## AlFeO3 [R32]
PBEsol results
remark: without LO-TO splitting
top zone-centre optical mode: 669 cm-1